Simulation summary

Compound & Space group & System & Functional & Remark & Result \\
\hline
monoclinic ZrO$_{2}$ & P2$_{1}$/c & Tc-for-Zr substitution (TcZr), net spin 3 μB at charge 0 and 2 μB at charge -1 & HSE06 + one-dimensional multiphonon theory & such values missed their lab check badly, and real capture can be far faster & direct multiphonon capture cross-section at 300 K (electron capture at charge 0) 5.7e-16 cm²; direct multiphonon capture cross-section at 150 K (electron capture at charge 0) 6.3e-16 cm²; direct multiphonon capture cross-section at 450 K (electron capture at charge 0) 6.4e-16 cm²; direct multiphonon capture coefficient at 300 K (electron capture at charge 0) 3.8e-09 cm³/s; activation energy of the capture cross-section near 300 K (electron capture at charge 0) 0.00 eV \\
monoclinic InGaZnO$_{4}$ & P2/m & Si–F complex ($\mathrm{Si_{Ga}}$–$\mathrm{F_{i}}$), with its cations ordered, net spin 2 μB at charge +2 and 1 μB at charge +1 & DD-r²SCAN + one-dimensional multiphonon theory with HSE06 coupling & the same atoms are lower as another defect; the pair isn't bound at some charges; from an extrapolated curve; other routes probably dominate; such values missed their lab check badly, and real capture can be far faster & direct multiphonon capture cross-section at 300 K (electron capture at charge +2) 4.4e-22 cm² \\